Compound  Case  Method  Remark  Result
ZrW2 on Ge(001)  -  r2SCAN with HSE06 band edges  this method failed its lab check  φBn 0.45 eV; φBp 0.21 eV
film of Al₃Sc(111) on YOF(0001) (rhombohedral oxyfluoride type)  -  r2SCAN+rVV10 with HSE06 band edges  -  φBn 2.36 eV
amorphous Si0.8La0.2O1.16N0.5 on GaN  -  r2SCAN with hybrid band edges  a learned potential made the glass; this method failed a lab check: barrier for electrons  electron injection barrier 2.637 eV
NiAl(110) [Pm3̄m] deposited on GaSb(110) [F4̄3m]  -  r2SCAN+rVV10 with HSE06 band edges  this method failed a lab check: a barrier's change between two metals on one substrate  φBn 0.36 eV; φBp 0.26 eV
WC(112̄0) [P6̄m2] deposited on Si₂N₂O(100) [Cmc2₁]  -  r2SCAN+rVV10 with HSE06 band edges  this method failed a lab check: a barrier's change between two metals on one substrate  φBn 3.97 eV; φBp 2.69 eV
Ag(111) [Fm3̄m] deposited on Cu₃VS₄(110) [P4̄3m]  -  r2SCAN+rVV10 with HSE06 band edges  this method failed a lab check: a barrier's change between two metals on one substrate  φBn 1.01 eV; φBp 0.99 eV
Pnma Ni2Si(100) on P42/nmc HfO2(001)  -  r2SCAN+rVV10 with HSE06 band edges  this method failed a lab check: a barrier's change between two metals on one substrate  φBn 1.44 eV; φBp 4.86 eV
film of Ir(001) on Si₃N₄(0001) (β-silicon nitride structure)  -  r2SCAN+rVV10 with HSE06 band edges  -  φBn 4.23 eV
Rh deposited on c-BN(001)  -  r2SCAN with HSE06 band edges  this method failed its lab check  φBn 3.67 eV; φBp 2.11 eV
NiGa deposited on BP(001)  -  r2SCAN with HSE06 band edges  this method failed a lab check: a barrier's change between two contacts on one III–V crystal; this method failed a lab check: a barrier's change between two nitrides or other such compounds on Si or Ge  φBn 1.36 eV; φBp 0.58 eV
YGa₂(0001) [P6/mmm] deposited on NdCuS₂(001) [P2₁/c]  -  r2SCAN+rVV10 with HSE06 band edges  this method failed a lab check: a barrier's change between two metals on one substrate; 4f levels left out  φBn 0.59 eV; φBp 1.48 eV
palladium contact on GaN, Pd(001)/GaN(0001), with antimony on the nitrogen site at the interface  at a coverage of 1.42 × 10¹⁴ atoms cm⁻²  HSE06  the cell has a built-in field; a lone dopant may differ; an idealized interface; the same calculation in r2SCAN failed its lab check on Si and Ge  n-type Schottky barrier height 1.43 eV; Schottky barrier height to p-type material, φBp 1.76 eV